Calculated properties

| compound | space group | method | result |
|---|---|---|---|
| BaInF5 | No. 15 | r2SCAN meta-GGA | F 2p PDOS per atom integrated over occupied states 5.7; centroid of the occupied F 2p PDOS (E_VBM = 0) -1.04 eV |
| KAlGe3O8 | No. 8 | r2SCAN meta-GGA | mean Bader charge on potassium atoms 0.87 e; mean Bader charge on aluminum atoms 2.59 e; mean Bader charge on germanium atoms 2.54 e; mean Bader charge on oxygen atoms -1.39 e |
| ScInGeBr6 | P312 | r2SCAN+rVV10 | E(VB) − E(VB−1) 1.14 eV |
| BaCu9Si4 | No. 140 | r2SCAN meta-GGA | real permittivity ε′ at 633 nm 4.1; imaginary permittivity ε″ at 633 nm 25 |